DFT results

Calculations on B1 rubidium hydride(110) surface (thickness t = 16.8 Å) with optB86b-vdW yield a surface energy of 0.35 J/m2.
Calculations on Nb₂CN (P-6m2, No. 187) with PBEsol yield a lattice constant a of 2.982 Å, a lattice constant c of 5.693 Å, a density of 8.025 g/cm³, a mean distance to the nearest neighbour of 2.231 Å and a shortest distance between two atoms of 2.228 Å.
Calculations on Mg2Zn2Sn3GeO12 (R3) with MACE-MPA-0 (machine-learned potential) yield a volume of 11.4 Å³/atom.
With HSE06+D3(BJ)-ATM, we obtain for LiAuO(100) surface (I4/mmm, No. 139) (thickness t = 4.6 Å) a calculated band gap of 0.00 eV.